First-principles data

r²SCAN predicts that ordered TaGa0.5Al0.5 [P4mm, no. 99] has a volume of 16.8 Å³ per atom.
r²SCAN gives Tl12Si5O16 [I23, no. 197] a volume of 20.5 Å³ per atom.
r²SCAN predicts that Li2BaCaAl2N4 [P21/c] has a volume of 12.8 Å³ per atom.
r²SCAN gives Fe6AlGe [P4/mmm, no. 123] a volume of 12.1 Å³ per atom.